Calculated properties

3C-SiC in F-43m, Mn on Si's site, 3C polytype, charge -2, spin 5/2, about Td symmetry, nucleus: C with 4 Si at 1.88 to 1.90 Å, 3.61 Å from the atom with the most spin, mean of 12 alike; HSE06; principal ¹³C hyperfine coupling constant of smallest magnitude: -0.27 MHz; ¹³C hyperfine principal value A2 (intermediate in magnitude): -0.29 MHz; largest-magnitude principal value of the ¹³C hyperfine tensor: 0.85 MHz; core-polarization correction to the ¹³C Fermi-contact hyperfine coupling: -0.05 MHz